Calculated properties

| crystal | space group | method | remark | formation energy [eV per atom] |
|---|---|---|---|---|
| tetragonal copper aluminium diselenide | P4_2/m | rev-vdW-DF2 | doubtful: it includes the strain energy of another functional's geometry | -0.51 |
| MoSiGe | P3212 | DFT (PBEsol) | - | -0.36 |